r2SCAN+rVV10 gives Hf₀.₅Zr₀.₅O₂:Ca (Pca2₁, 6.25% cation-site substitution, 3.12% of O sites vacant for charge balance) (epitaxial constraint: polar phase (111), biaxial strain 0%, orientation of lowest energy for this phase, 1 SQS, Hf₁₅Zr₁₅Ca₂O₆₂) (remark: not checked against measurements) a theoretical band-gap energy (counting any defect levels) of 3.95 eV.
hybrid DFT (HSE06) predicts that tantalum incorporated on the hafnium sublattice next to aluminum incorporated on the hafnium sublattice in o-hafnium dioxide in No. 29 (charge -1, spin 1/2, about C1 symmetry, nucleus: Hf with 7 O at 2.08 to 2.26 Å, 3.36 Å from the atom with the most spin) (remark: the electron may be partly the host's own) has a spin density integrated over the atom's Voronoi cell of 0.007 electrons and an integrated d spin density inside the atomic PAW sphere of 0.007 electrons.
harmonic transition-state theory on r2SCAN+rVV10//rev-vdW-DF2 predicts that the reaction Ir(C2H4)2(acac)* → Ir(C2H4)(acac)* + C2H4* on Ir(111) precovered with 6.2 CH3 per nm² (1.61 nm² cell, acac: acetylacetonate) (remark: the same calculation in rev-vdW-DF2 missed its lab check on clean surfaces' barriers; a lower path may have been missed; no saddle was found on the path; may be too fast, as any rise to the separated fragments isn't counted) has a log10 k_fwd (s⁻¹) at 200 °C of 2.4, a log10 k_fwd (s⁻¹) at 300 °C of 4.3, a log10 k_fwd (s⁻¹) at 400 °C of 5.6 and a log10 of the reactive sticking coefficient at 300 °C, neglecting site blocking by the layer of -6.9.
binary-encounter-Bethe (BEB) theory on G0W0 levels//ωB97X-D3(BJ) gives gaseous TiF2(NH2) (name: amidodifluorotitanium) (remark: not checked against measurements) a total electron ionization (EI) cross-section maximum of 8.69 Å² and an electron energy at which the ionization cross section peaks of 97 eV.